Calculated properties

We ran r²SCAN on Ti3TaPd2 (P4/mmm) and found that its DOS at EF with SOC is 0.95 per eV per atom.

We ran r²SCAN on Y6PtSn2 (No. 189) and found that its DOS at EF with SOC is 0.61 per eV per atom.

We ran r2SCAN+rVV10 on AuInTe4 (No. 12) and found that its DOS at EF with SOC is 0.38 per eV per atom.

We ran r²SCAN on Ni4IrPt4 (No. 139) and found that its DOS at EF with SOC is 0.96 per eV per atom and its E_coh with spin-orbit coupling is 5.08 eV per atom.